First-principles data

According to DFT-r2SCAN, S diffusion along the Σ19 (331)[1-10] symmetric tilt grain boundary in fcc Cu (remark: this method missed its lab check) has a Q = E_f + E_m along [1-10] (E_f = 0 if no defect must form) of 0.47 eV, a Q = E_f + E_m along [11-6] (E_f = 0 if no defect must form) of 0.99 eV, an activation energy difference relative to bulk diffusion, along the easiest direction of -1.00 eV and an activation energy in the easiest direction minus the bulk value, plus the segregation energy of -1.66 eV.
According to DFT-r2SCAN, Bi diffusion along the Σ5 (310)[001] symmetric tilt grain boundary in fcc Rh (remark: this method missed its lab check) has a Q = E_f + E_m along [001] (E_f = 0 if no defect must form) of 2.14 eV and a Q = E_f + E_m along [1-30] (E_f = 0 if no defect must form) of 2.24 eV.